Simulation summary

Task: estimate the DFT (r2SCAN) result for ZnZrN₂ in Pna2₁.
Answer: theoretical density 5.66 g/cm^3, energy above the convex hull of competing phases 59 meV/atom and cohesive energy 5.25 eV/atom